DFT results

aminated (001) facet of monoclinic HfO2 with bridge sites occupied by NH2 at 3.8 groups/nm² and OH at 3.8 groups/nm², reaction N-H* + RuO4 → N-RuO3(OH)* (with one of the surface's N pulled off it and onto the Ru in the product's settled form), supercell area of 1.06 nm²
functional: optB88-vdW//r2SCAN+rVV10
remark: not checked against measurements; the slab has a lower form
reaction energy (from the separated reactants to the adsorbed products, with the surface annealed): -0.88 eV

bare Ru(0001) slab, reaction Ru(acac)2(CO)2 → Ru(acac)2(CO)* + CO* (Ru(acac)2(CO)2 = bis(acetylacetonato)dicarbonylruthenium) at a full inhibitor layer of butanethiol (bound by BuSH → C4H9S* + ½ H2; 5.7 per nm²), less one molecule per cell,, supercell area of 1.57 nm²
functional: r2SCAN+rVV10
remark: not checked against measurements; a product has no bond to the surface, and might desorb; other bonds change too; the inhibitors move aside, over an unknown barrier
reaction energy (from the separated reactants to the adsorbed products): 1.56 eV

bare TiN(100), reaction MoO2Cl2 → MoO2Cl* + Cl* at a full inhibitor layer of benzaldehyde (bound by benzaldehyde → benzaldehyde*; 2.2 per nm²), 1.78 nm² cell
functional: optB88-vdW//r2SCAN+rVV10
remark: not checked against measurements; its electronic state is in doubt; other bonds change too; the inhibitors move aside, over an unknown barrier
reaction energy (from the separated reactants to the adsorbed products): -3.47 eV

H-passivated Si(100)-2×1 with each dimer atom bonded to one H, reaction Ru(acac)2(CO)2 → Ru(acac)(CO)2* + acac* (opening one of the surface's Si-Si bonds; Ru(acac)2(CO)2 = bis(acetylacetonato)dicarbonylruthenium), supercell area of 2.36 nm²
functional: rev-vdW-DF2//r2SCAN+rVV10
remark: not checked against measurements; other bonds change too
reaction energy (from the separated reactants to the adsorbed products): 0.44 eV